First-principles data

isolated bromine adatom on an unsupported 2H-MoTe2 monolayer was studied in dielectric-dependent range-separated hybrid r2SCAN (remark: a further charge may be stable), where its most stable charge with Fermi level in mid gap equals -1 e, its highest stable charge equals 1 e and its lowest stable charge equals -1 e.
nickel substituting for tungsten next to one hydrogen adatom in free-standing monolayer 2H-WSe2 was studied in HSE06, where its most stable charge with Fermi level in mid gap equals 0.00 e, its highest stable charge equals 1 e and its lowest stable charge equals -1 e.